Computed values

SiH3(NEt2) adsorbed on bare W(110), undissociated, 0.88 molecules/nm² / r²SCAN+rVV10 / shortest interfacial Si-W bond, adsorbate Si to substrate W 2.54 Å / shortest interfacial N-W bond, adsorbate N to substrate W 2.32 Å / shortest interfacial H-W bond, adsorbate H to substrate W 1.81 Å / largest Si-H bond length change upon adsorption 0.236 Å / largest Si-N bond length change upon adsorption 0.132 Å / largest C-N bond length change upon adsorption 0.033 Å